DFT results

ZnBeTe2 [Pna21], (100) surface | r²SCAN+rVV10 | E_surf: 0.5 J/m^2
FeCrO3 [R-3], (01-12) surface | r²SCAN+U | E_surf: 1.5 J/m^2
Cs2TlP7(130) surface [No. 8] | r²SCAN+rVV10 | E_surf: 0.3 J/m^2
Ge2Te3 [No. 148], temperature: 600, bands: hse06, carriers: electrons, doping: 19 | strained cells' levels (r²SCAN, without spin-orbit coupling) | deformation potential constant E1 for electrons: 1.2 eV
RhTaO4 [No. 109], temperature: 300 | HSE06 | lattice thermal cond. κ_latt ∥ c (T = 300 K, HSE06, Boltzmann eq.): 18.21 W/mK
La3AgIn2S8 [No. 122], temperature: 300 | Boltzmann equation in r²SCAN | isotropic average of the lattice thermal conductivity tensor at 300 K (Boltzmann transport, r2SCAN meta-GGA): 0.58 W/mK | lattice thermal conductivity along the least conductive direction at 300 K (BTE, r2SCAN): 0.56 W/mK | κph anisotropy ratio (max/min, 300 K, r2SCAN-BTE): 1.07 | mean phonon Γ/ω (r2SCAN, 300 K): 5.2 % | r2SCAN coherence fraction κC/(κP + κC) at 300 K: 52 %
Li4Cu2NbVS8(110) surface [No. 115] | r2SCAN | E_surf: 0.3 J/m^2
CrVN2 [P-3m1], (20-21) surface | r2SCAN | E_surf: 2.4 J/m^2
Zn2NI(010) surface [No. 61] | r²SCAN+rVV10 | E_surf: 0.7 J/m^2
ScSbSe3 [No. 62] | r²SCAN+D4 | net magnetization: 0.0 μB/atom
Ni(BrO3)2 [No. 14], temperature: 300 | HSE06 (remark: without scattering by spins) | phonon thermal conductivity in the direction of highest conductivity at 300 K from HSE06 Boltzmann transport calculations: 3.03 W/mK | directionally averaged lattice thermal conductivity κL of the isotopically pure crystal at 300 K from the HSE06 phonon BTE: 2.28 W/mK | κ_lat (a axis, 300 K, HSE06 BTE): 3.00 W/mK | bb component of the lattice thermal conductivity tensor at 300 K (BTE with HSE06 force constants): 1.67 W/mK | lattice thermal cond. κ_latt ∥ c (T = 300 K, HSE06, Boltzmann eq.): 2.17 W/mK
Mg4HfW2O12 [R-3] | r2SCAN | ε(0): 28
HfSnSe3 [No. 62] | r²SCAN+rVV10 | net magnetization: 0.0 μB/atom
AlHf4Se4S4 [F-43m] | r²SCAN+rVV10 | E_form: -1.5 eV atom⁻¹
OsSi2 [No. 12] | PBEsol | net magnetization: 0.0 μB/atom
ZnAl2GeN4 [No. 31] | HISS | HISS-predicted energy gap: 5.34 eV | offset of the lowest direct gap above the band gap calculated with HISS: 0.00 eV